Calculated properties

KMgSb (space group P4/nmm, no. 129) was studied in r2SCAN+SOC, where its ni(900 K) equals 4.3e+15 cm⁻³.